Computed values

We ran DFT-PBE on B6 Sb1 (space group No. 166) and found that its calculated smallest direct gap is 2.334 eV.
We ran HSE06@PBE on PbZrO3 (space group P4mm) (+1.5% biaxial strain in the (001) plane, other dimensions held) and found that its calculated smallest direct gap is 3.631 eV.